DFT results

* β-calcium orthosilicate (P21/c, monoclinic): DFT (r2SCAN) net magnetic moment 0.00 μB/atom
* TiOs3Al2 (P-3m1, trigonal): DFT (r2SCAN) net magnetic moment 0.00 μB/atom
* HfTiIr2Pt4 (I4/mmm, tetragonal): DFT-PBEsol net magnetic moment 0.00 μB/atom
* TiFePt2 (I4/mmm): DFT (r2SCAN) net magnetic moment 0.67 μB/atom